Calculated properties

An ordered monolayer of the carboxylic acid C9H18O2 (R-COOH → RCOO* + H*, R = octyl, H* on a surface anion) on bare α-Al2O3(1-102) (2.74 molecules per nm², 2 per cell) was studied in rev-vdW-DF2 (remark: not checked against measurements), where its reaction energy per molecule (from the uncoated surface and the gas, negative if favourable) equals -3.45 eV and its reaction energy per area (from the uncoated surface and the gas, negative if favourable) equals -9.4 eV/nm².
a bilayer of WSiGeN4 (N-Si-N-W-N-Ge-N from the bottom) in AbBcBbA BcCaCcB stacking (registry given bottom first, anions in caps) was studied in optB86b-vdW (remark: not checked against measurements), where its valence band maximum relative to the vacuum above equals -5.670 eV and its conduction band minimum relative to the vacuum above equals -4.391 eV.